Calculated properties

formula, symmetry, method, result
Sn3Pd2Mg4, #12, r²SCAN, average QTAIM charge of Mg 1.53 e; average QTAIM charge of Pd -1.63 e; average QTAIM charge of Sn -0.95 e
SnHgS, #11, r2SCAN+rVV10, B/G 2.64; longitudinal acoustic velocity 2.14 km s⁻¹; transverse speed of sound 1.07 km s⁻¹; v_m 1.20 km s⁻¹; T_D 119 K; κ_min 0.26 W/(m K)
AuAgTeSe3, #11, r2SCAN+rVV10, principal component of the electric field gradient at the silver site -9.90 ×10²¹ V/m²; (V_xx − V_yy)/V_zz at the Ag site 0.16; principal component of the electric field gradient at the tellurium site -38.0 ×10²¹ V/m²; (V_xx − V_yy)/V_zz at the Te site 0.39
BiAgPd5, #123, r²SCAN, principal component of the electric field gradient at the silver site 0.13 ×10²¹ V/m²; (V_xx − V_yy)/V_zz at the Ag site 0.00; principal component of the electric field gradient at the bismuth site -26.9 ×10²¹ V/m²; (V_xx − V_yy)/V_zz at the Bi site 0.00; magnitude of the Bi quadrupole coupling constant 275 MHz; max. NQR freq. (Bi) 45.8 MHz